Simulation summary

DFT (r2SCAN) run on 2H-MoS2 [P63/mmc], (O_{S}–Ta_{Mo}) defect complex, 2H structure, lattice parameters fixed at measured values, net charge -1 (remark: such values missed their lab check, which had only other elements) finished: S 2p binding-energy shift from the defect-free crystal in the initial-state approximation (average of 2 atoms 4.0 Å from the defect center) = -0.39 eV, Mo 3d binding-energy shift from the defect-free crystal in the initial-state approximation (average of 2 atoms 4.1 Å from the defect center) = -0.49 eV